Simulation summary

Compound  Space group  Case  Theory  Remark  Result
zincblende GaP  F4̄3m, cubic  Cr at the Ga position, sublattice concentration 1/27  HLE16  -  net spin moment of the cell 3 μB; largest spin moment on one atom 3.711 μB
YSc₂AlN₄  R3̄m, rhombohedral  neutral Al vacancy, 32 atoms/cell  DFT (r2SCAN)  doubtful: the moment doesn't fit the electron count, so bands are partly filled on this k-mesh  net spin moment of the cell 2.663 μB; largest spin moment on one atom 0.354 μB
ZnAl₂O₄ spinel  -  Ti at the Zn position, sublattice concentration 1/8  r²SCAN+D3(BJ)-ATM  -  net spin moment of the cell 2 μB; largest spin moment on one atom 1.406 μB
SiSe₂  P2₁/c, monoclinic  Sb at the Se position (site 2 of 4), sublattice concentration 1/16  optB86b-vdW  -  net spin moment of the cell 1 μB; largest spin moment on one atom 0.289 μB
GaS  R-3m  Li substituting for S, 1 in 14  LMBJ  -  net spin moment of the cell 1 μB; largest spin moment on one atom 0.101 μB
VNbW₂O₁₀  P4mm, tetragonal  neutral vanadium antisite on the W site, 28 atoms/cell  TM  doubtful: the moment doesn't fit the electron count, so bands are partly filled on this k-mesh  net spin moment of the cell 1.105 μB; largest spin moment on one atom 0.794 μB
KVS₂O₈  R3̄, rhombohedral  neutral vanadium self-interstitial, 36 atoms/cell  DFT (r2SCAN)  -  net spin moment of the cell 11 μB; largest spin moment on one atom 2.303 μB
delafossite ScCuO₂  R3̄m, rhombohedral  Ta at the Sc position, sublattice concentration 1/7  WC  doubtful: the moment doesn't fit the electron count, so bands are partly filled on this k-mesh  net spin moment of the cell 0.514 μB; largest spin moment on one atom 0.361 μB
ordered In₀.₆Al₀.₄P  Cm, monoclinic  neutral In vacancy (site 2 of 3), 30 atoms/cell  DFT (LDA)  doubtful: the moment doesn't fit the electron count, so bands are partly filled on this k-mesh  net spin moment of the cell 1.746 μB; largest spin moment on one atom 0.529 μB
Rh₉Co₂Zn  P4/mmm, tetragonal  neutral O interstitial, 48 atoms/cell  DFT (r2SCAN)  doubtful  net spin moment of the cell 32.12 μB
Na₂TlInS₄  P2/m, monoclinic  neutral Tl vacancy, 32 atoms/cell  N12  -  net spin moment of the cell 3 μB; largest spin moment on one atom 0.250 μB
RbBe₂F₅  C2, monoclinic  neutral H interstitial, 32 atoms/cell  DFT (r2SCAN)  -  net spin moment of the cell 1 μB; largest spin moment on one atom 0.790 μB
SbN2F5  Immm  C substituting for N, 1 in 8  r²SCAN+D3(BJ)  -  net spin moment of the cell 1 μB
CaSiF₆  R3̄, rhombohedral  neutral Si vacancy, 32 atoms/cell  PBEsol+SOC  -  net spin moment of the cell 3.999 μB; largest spin moment on one atom 0.588 μB; largest orbital moment on one atom, in size 0.005 μB
LiN3  C2/m  Mg substituting for Li, 1 in 12  DFT (LDA)  doubtful  net spin moment of the cell 0.005 μB; largest spin moment on one atom 0.000 μB
LiAg₂BiCl₆  R3, rhombohedral  neutral Ag vacancy (site 2 of 2), 30 atoms/cell  mBEEF  -  net spin moment of the cell 1 μB; largest spin moment on one atom 0.155 μB
zircon ScVO₄  -  Pd at the vanadium position, sublattice concentration 1/8  DFT (PBEsol)  -  net spin moment of the cell 1 μB; largest spin moment on one atom 0.296 μB
Li₃RuO₄  P2/c, monoclinic  Cl at the O position (next to 5 Li and 1 Ru), sublattice concentration 1/16  WC  -  net spin moment of the cell 1 μB; largest spin moment on one atom 1.657 μB
α-PbO2-type SnO2  Pbcn  Lu substituting for Sn, 1 in 8  PBEsol+D3(BJ)  -  net spin moment of the cell 1 μB; largest spin moment on one atom 0.157 μB
Al3BP3As  Pmm2  Se substituting for As, 1 in 4  hybrid DFT (HSE06)  doubtful  net spin moment of the cell 0.000 μB; largest spin moment on one atom 0.000 μB
ordered Sc₀.₄In₀.₄Ga₀.₂N  R3̄m, rhombohedral  neutral In vacancy, 30 atoms/cell  DFT (r2SCAN)  doubtful: the moment doesn't fit the electron count, so bands are partly filled on this k-mesh  net spin moment of the cell 2.428 μB; largest spin moment on one atom 0.501 μB
CrGaSe₃  Cc, monoclinic  Ti at the Cr position, sublattice concentration 1/6  r²SCAN+rVV10  -  net spin moment of the cell 16 μB; largest spin moment on one atom 3.077 μB
LiH₂N  -  neutral Li vacancy in a sheet, 48 atoms/cell  TM  doubtful: the moment doesn't fit the electron count, so bands are partly filled on this k-mesh  net spin moment of the cell 0.668 μB; largest spin moment on one atom 0.080 μB
YFe4As2  P42/mnm  Si substituting for As, 1 in 8  DFT (r2SCAN)  doubtful  net spin moment of the cell 42.65 μB